Computed values

Within r²SCAN, K2UO4 (space group I4/mmm) is found to have a G of 31 GPa and a Young's modulus of elasticity of 80 GPa.

Within r2SCAN+rVV10, K3SnTe3 (space group P21/c) is found to have a G of 9 GPa and a Young's modulus of elasticity of 23 GPa.

Within r²SCAN, CrHf14ZrO32 (space group P1) is found to have a G of 101 GPa and a Young's modulus of elasticity of 260 GPa.

Within r²SCAN, Hf₂NiAsP (space group No. 194) is found to have a G of 85 GPa and a Young's modulus of elasticity of 219 GPa.

ordered In₀.₅Ga₁.₅O₃ (space group No. 2) was studied in r2SCAN+rVV10, where its G equals 70 GPa and its Young's modulus of elasticity equals 184 GPa.

Mg₂MnSbO₆ (space group No. 1) was studied in r2SCAN+U, where its G equals 91 GPa and its Young's modulus of elasticity equals 230 GPa.

Ti₄MoCo (space group No. 65) was studied in r²SCAN, where its G equals 60 GPa and its Young's modulus of elasticity equals 157 GPa.

Within r²SCAN, half-Heusler LiInSn is found to have a G of 24 GPa and a Young's modulus of elasticity of 59 GPa.

LiSr₂NiN₂ (space group No. 136) was studied in r²SCAN, where its G equals 35 GPa and its Young's modulus of elasticity equals 89 GPa.

Within r2SCAN+rVV10, Ca₃Hg (space group No. 62) is found to have a G of 11 GPa and a Young's modulus of elasticity of 29 GPa.

SrRuO₄ (space group No. 88) was studied in r²SCAN, where its G equals 27 GPa and its Young's modulus of elasticity equals 73 GPa.

Within r²SCAN, Fe₆AlGe (space group No. 123) is found to have a G of 67 GPa and a Young's modulus of elasticity of 176 GPa.

Within r²SCAN, Gd₅Ru₂O₁₂ (space group No. 12) is found to have a G of 69 GPa and a Young's modulus of elasticity of 182 GPa.

Within r2SCAN+rVV10, AgCd₈Zn₇Sn₁₆Sb₃₂ (space group No. 81) is found to have a G of 20 GPa and a Young's modulus of elasticity of 52 GPa.

Within r²SCAN, BaAg₅Al₇ (space group No. 44) is found to have a G of 48 GPa and a Young's modulus of elasticity of 120 GPa.

La₂TaN₃ (space group No. 71) was studied in r²SCAN, where its G equals 91 GPa and its Young's modulus of elasticity equals 229 GPa.